Simulation summary

VAg3Te4 [P-43m], biaxial ε_∥ = -2%, (110) plane by HISS => lowest q = 0 optical phonon frequency ν_opt (minus sign if imaginary) 32.49 cm⁻¹
Ag6SrF8 [R-3], +3% [1-100] uniaxial strain, lateral dimensions fixed by DFT (r2SCAN) => lowest q = 0 optical phonon frequency ν_opt (minus sign if imaginary) 30.39 cm⁻¹
SnCdCu2Se3S [Cm] by PET-OMat-S (machine-learned potential) => lowest q = 0 optical phonon frequency ν_opt (minus sign if imaginary) 46.92 cm⁻¹
half-Heusler IrTiAs, external pressure of 4 GPa by DFT (LDA) => lowest q = 0 optical phonon frequency ν_opt (minus sign if imaginary) 219.1 cm⁻¹
HfZr3SSe7 [P3m1] by rVV10 => lowest q = 0 optical phonon frequency ν_opt (minus sign if imaginary) 16.11 cm⁻¹
ZnPd3O6 [Cmmm] by DFT (r2SCAN) => lowest q = 0 optical phonon frequency ν_opt (minus sign if imaginary) 92.03 cm⁻¹, mean phonon thermal conductivity κ_ph at a temperature of 300 K 16.16 W/(m·K), average lattice thermal conductivity of the isotopically pure crystal at room temperature 16.71 W/(m·K)
GaAl2Zn3Ir6 [Immm] by SevenNet-l3i5 (machine-learned potential) => lowest q = 0 optical phonon frequency ν_opt (minus sign if imaginary) 78.66 cm⁻¹
Cd3Mg2Ca [P4/mmm] by hybrid DFT (HSE06) => lowest q = 0 optical phonon frequency ν_opt (minus sign if imaginary) 64.41 cm⁻¹
AgAlO2 [Pna21], -3.6% biaxial strain in the (001) plane, other dimensions held by DFT (PBEsol) => lowest q = 0 optical phonon frequency ν_opt (minus sign if imaginary) 52.93 cm⁻¹
Cu2LiKBr4 [I222] by DFT (r2SCAN) => lowest q = 0 optical phonon frequency ν_opt (minus sign if imaginary) 35.90 cm⁻¹
ordered Sr0.75Ca0.25Br2 [I4/mmm], uniaxial strain ε = +1.5% along [001] by DFT (r2SCAN) => lowest q = 0 optical phonon frequency ν_opt (minus sign if imaginary) -25.95 cm⁻¹
ordered MgSe0.8Te0.2 [R3m] by DFT (r2SCAN) => lowest q = 0 optical phonon frequency ν_opt (minus sign if imaginary) 31.81 cm⁻¹
CsRbHCl [R3m], +1.6% biaxial strain in the (0001) plane by LC-ωPBE => lowest q = 0 optical phonon frequency ν_opt (minus sign if imaginary) 48.11 cm⁻¹
Sc2Te2O6ClF [Pm] by DFT (r2SCAN) => lowest q = 0 optical phonon frequency ν_opt (minus sign if imaginary) 50.75 cm⁻¹, ε_∞ (isotropic average) 3.442, zero-frequency electronic refractive index (directional average) 1.855
tetragonal silicon disulfide, shear strain of +3.38% between the [110] and [001] directions by DFT (PBEsol) => lowest q = 0 optical phonon frequency ν_opt (minus sign if imaginary) 114.3 cm⁻¹, ε_∞ (isotropic average) 5.518, zero-frequency electronic refractive index (directional average) 2.349
Si4GeC3 [P-43m], (001)-plane biaxial strain: +1.6%, cell clamped out of plane by PET-MAD-S 1.6 (machine-learned potential) => lowest q = 0 optical phonon frequency ν_opt (minus sign if imaginary) 227.1 cm⁻¹